First-principles data

The point defect Mo_Zr in monoclinic ZrO2 [P21/c] (charge 0, spin 1, about C1 symmetry, nucleus: Zr with 7 O at 2.06 to 2.26 Å, 3.45 Å from the atom with the most spin) was studied in hybrid DFT (HSE06) (remark: hardly checked against measurements for such a metal; the isotropic part is numerically unsure by about 3 MHz; the isotropic part lacks core polarization), where its principal ⁹¹Zr hyperfine value (smallest in size) equals -3.89 MHz, its principal ⁹¹Zr hyperfine value (middle in size) equals -4.34 MHz and its principal ⁹¹Zr hyperfine value (largest in size) equals -5.28 MHz.